First-principles data

Mn$_2$SeS in No. 122 by r2SCAN+rVV10 => largest atomic moment 4.12 μB, magnetisation 0.00 T, lead of parallel spins over the best other order -180 meV per magnetic atom
Gd$_3$ZnGa$_2$Al$_3$ in No. 189 by r²SCAN => largest atomic moment 7.23 μB, magnetisation 0.00 T, size of the spin polarisation at Fermi level 0.0 %, lead of parallel spins over the best other order -9.7 meV per magnetic atom